Crystal & Symmetry & Theory & Remark & Energy relative to the composition-weighted average of Cs$_2$InCl$_5$ and Cs$_2$InBr$_5$ in their I4mm forms [meV/atom] \\
\hline
tetragonal Cs$_2$InBr$_4$Cl & #107 & TPSS & doubtful: it includes the strain energy of another functional's geometry & 0.986 \\